Simulation summary

Formula & System & Theory & Remark & Result \\
\hline
thermal ALD of Ni$_{2}$Al$_{3}$ on its own Al-terminated (10$\bar{1}$1) face with [NiCl$_{2}$(tmeda)] in the first half-cycle and Al(C$_{2}$H$_{5}$)$_{3}$ in the second & doses: 10 Pa for 2 s then 100 Pa for 10 s, with 5 s purges, tmeda: tetramethylethylenediamine & a mean-field microkinetic model on rev-vdW-DF2 (worse than guessing on published processes) & this model missed its lab check; the precursor already loosens a ligand as it lands; the model has no sink for the precursor's carbon, so any that stays limits growth; saturation is unsure, as dense layers rebuild the surface; no growth of Ni2Al3, with solid C favoured; that may be false, as this functional puts deposition too far uphill; the co-reactant alone keeps depositing its own metal; a gap in growth may be false, as a full layer can jam in the model & net growth per cycle (GPC) of Al at 400 °C 0.095 atoms/nm²; net growth per cycle (GPC) of Ni at 400 °C 0.062 atoms/nm² \\
thermal ALD of NiAl on Al-terminated NiAl(100) from Ni(dmap)2, then Al(N(CH3)2)3, then H2 & doses: 10 Pa for 2 s then 100 Pa for 10 s then 100 Pa for 10 s, with 5 s purges, dmap: 1-dimethylamino-2-propoxide & a mean-field microkinetic model on rev-vdW-DF2 (worse than guessing on published processes) & this model missed its lab check; growth from the precursor alone may be false; the precursor already loosens a ligand as it lands; the model has no sink for the precursor's carbon, so any that stays limits growth; saturation is unsure, as dense layers rebuild the surface; by-products leave only because the model's crowding weakens their binding; unlimited, CVD-like growth from an endless supply of gas, off the film's composition, with solid Al2O3 favoured; not yet steady & net growth per cycle (GPC) of Al at 300 °C 810 atoms/nm²; net growth per cycle (GPC) of Ni at 300 °C 95000 atoms/nm²; net growth per cycle (GPC) of Al at 400 °C 330 atoms/nm²; net growth per cycle (GPC) of Ni at 400 °C 100000 atoms/nm² \\